Simulation summary

Tl4CdSb4Te [No. 160] by vdW-DF2 → formation enthalpy 0.05 eV/atom
AlNiZr [No. 194] by rev-vdW-DF2 → formation enthalpy -0.58 eV/atom